Calculated properties

low-density amorphous InGaZnO4 (5.53 g/cm³), In atom (neighbours O at 2.08, 2.15, 2.25 and 2.30 Å; nearest metal Zn at 2.91 Å; 3.59 Å from the defect) with the most spin in its sphere at an O vacancy holding one H (charge 0; as H on metal; the missing O was bonded to 2 In and 1 Ga; nearest metals Ga at 1.7 Å, In at 2.6 Å, Ga at 2.9 Å, Zn at 3.2 Å and Ga at 3.5 Å) | LAK on r2SCAN geometries (remark: not checked against measurements; a learned potential made the glass; it may ionize in a larger cell; the isotropic part lacks core polarization; this form is never the stable one in HSE06) | isotropic ¹¹⁵In hyperfine coupling: 4965 MHz | principal ¹¹⁵In hyperfine value (smallest in size): 4905 MHz | principal ¹¹⁵In hyperfine value (middle in size): 4908 MHz | principal ¹¹⁵In hyperfine value (largest in size): 5082 MHz